Calculated properties

According to r2SCAN+rVV10, a 3-atom W cluster on chlorinated monoclinic HfO2(-111), with 2.3 terminal Cl and 6.9 bridging Cl per nm² (lowest form found, including any reaction with the surface) (remark: this method missed its lab check; it reacts with the surface, and a lower structure may well be missing) has a per-atom energy with the bulk metal as zero of 3.50 eV and a binding energy per atom relative to free atoms (positive = bound) of 4.85 eV.

At the PBEsol level, a supported W2 cluster on SiO2(101) in the α-cristobalite phase (NH2 density 4.9 nm⁻²) (most stable structure located, not reacted with the substrate) (remark: the same calculation in r2SCAN+rVV10 missed its lab check; rests on an intact structure that is metastable against reacting with the surface; the surface is metastable, as it has a lower form; the flat form isn't level) shows a per-atom energy with the bulk metal as zero of 5.41 eV and a binding energy per atom relative to free atoms (positive = bound) of 3.73 eV.

According to rev-vdW-DF2, a 2-atom Mo cluster on Si(100)-(2×1), with one F on each dimer atom (lowest form found, including any reaction with the surface) (remark: the same calculation in r2SCAN+rVV10 missed its lab check; an atom lies within the surface; it reacts with the surface, and a lower structure may well be missing) has a per-atom energy with the bulk metal as zero of 2.35 eV and a binding energy per atom relative to free atoms (positive = bound) of 4.41 eV.

According to r2SCAN+rVV10, a cluster of 5 Co atoms on the bare ZrN(100) surface (most stable structure located, not reacted with the substrate) (remark: this method missed its lab check; the reference is hcp Co, though this method puts fcc lower) has a per-atom energy with the bulk metal as zero of 1.11 eV.

At the r2SCAN+rVV10 level, a 6-atom Cu cluster on β-Si3N4(10-10) with 4.5 NH2 and 4.5 NH per nm² (most stable structure located, not reacted with the substrate) (remark: this method missed its lab check) shows a per-atom energy with the bulk metal as zero of 1.46 eV, a binding energy per atom relative to free atoms (positive = bound) of 2.68 eV, a splitting energy into 4-atom + 2-atom adsorbed clusters of 1.72 eV and a splitting energy into 3-atom + 3-atom adsorbed clusters of 2.23 eV.

At the r2SCAN+rVV10 level, Co_3/c-TaN(100) (clean surface, distorted cubic substrate) (most stable structure located, not reacted with the substrate) (remark: this method missed its lab check; the slab's magnetism may be an artefact; a soft, vacancy-free slab, unlike the real crystal; the reference is hcp Co, though this method puts fcc lower) shows a per-atom energy with the bulk metal as zero of 1.39 eV.

At the RPBE level, a 5-atom Au cluster on bare TiN(111), ending in Ti (lowest form found, unreacted with the surface) (remark: the same calculation in r2SCAN+rVV10 missed its lab check; the slab's magnetism may be an artefact) shows a per-atom energy with the bulk metal as zero of -1.07 eV, a binding energy per atom relative to free atoms (positive = bound) of 3.53 eV and a splitting energy into 3-atom + 2-atom adsorbed clusters of -0.17 eV.

At the rev-vdW-DF2 level, Ru_5 cluster on hydroxylated α-Al2O3(0001) with 15.3 bridging OH groups per nm² (most stable structure located, not reacted with the substrate) (remark: the same calculation in r2SCAN+rVV10 missed its lab check) shows a per-atom energy with the bulk metal as zero of 3.18 eV, a binding energy per atom relative to free atoms (positive = bound) of 3.98 eV and a splitting energy into 3-atom + 2-atom adsorbed clusters of 5.04 eV.

At the r2SCAN+rVV10 level, an adsorbed palladium cluster of 2 atoms on graphene (most stable structure located, not reacted with the substrate) (remark: this method missed its lab check; this method wrongly makes the bulk metal magnetic) shows a per-atom energy with the bulk metal as zero of 2.62 eV.

According to r2SCAN+rVV10, Co_6 cluster adsorbed on Ir(111) (most stable structure located, not reacted with the substrate) (remark: this method missed its lab check; a larger cell may hold a lower, longer shape; the reference is hcp Co, though this method puts fcc lower) has a per-atom energy with the bulk metal as zero of 0.45 eV.

At the r2SCAN+rVV10 level, Ag_5 on bare Ge(100)-p(2×2) with tilted (buckled) dimers (most stable structure located, not reacted with the substrate) (remark: this method missed its lab check) shows a per-atom energy with the bulk metal as zero of 0.47 eV, a binding energy per atom relative to free atoms (positive = bound) of 2.71 eV and a splitting energy into 3-atom + 2-atom adsorbed clusters of 0.65 eV.

At the rev-vdW-DF2 level, a 4-atom W cluster on a free monolayer of MoS2, with one top S in 16 missing (lowest form found, unreacted with the surface) (remark: the same calculation in r2SCAN+rVV10 missed its lab check; rests on an intact structure that is metastable against reacting with the surface) shows a per-atom energy with the bulk metal as zero of 2.84 eV and a binding energy per atom relative to free atoms (positive = bound) of 5.89 eV.

At the r2SCAN+rVV10 level, Co_2 cluster on monolayer MoSe2 (most stable structure located, not reacted with the substrate) (remark: this method missed its lab check; an atom lies within the surface; rests on an intact structure that is metastable against reacting with the surface; the flat form isn't level; the reference is hcp Co, though this method puts fcc lower) shows a per-atom energy with the bulk metal as zero of 2.57 eV.

According to PBEsol, the Co_n cluster (n = 3) on Si0.5Ge0.5(100)-(2×1) precovered with one H per dimerized surface atom (putative global minimum, including any reaction with the surface) (remark: the same calculation in r2SCAN+rVV10 missed its lab check; an atom lies within the surface; it reacts with the surface, and a lower structure may well be missing; its magnetic state differs between methods) has a per-atom energy with the bulk metal as zero of 1.03 eV and a binding energy per atom relative to free atoms (positive = bound) of 4.79 eV.

At the r2SCAN+rVV10 level, a 4-atom Mo cluster on monolayer MoTe2 (lowest form found, unreacted with the surface) (remark: this method missed its lab check) shows a per-atom energy with the bulk metal as zero of 3.25 eV and a binding energy per atom relative to free atoms (positive = bound) of 2.73 eV.

According to r2SCAN+rVV10, Co_6 cluster adsorbed on Rh(111) (most stable structure located, not reacted with the substrate) (remark: this method missed its lab check; the slab's magnetism may be an artefact; the reference is hcp Co, though this method puts fcc lower) has a per-atom energy with the bulk metal as zero of 0.55 eV.

At the PBEsol level, a 4-atom Ir cluster on bare RuO2(110) (lowest form found, unreacted with the surface) (remark: the same calculation in r2SCAN+rVV10 missed its lab check; the slab's magnetism may be an artefact) shows a per-atom energy with the bulk metal as zero of 2.02 eV and a binding energy per atom relative to free atoms (positive = bound) of 6.36 eV.

According to r2SCAN+rVV10, W_3 cluster on monolayer WSe2 (most stable structure located, not reacted with the substrate) (remark: this method missed its lab check) has a per-atom energy with the bulk metal as zero of 4.81 eV and a binding energy per atom relative to free atoms (positive = bound) of 3.54 eV.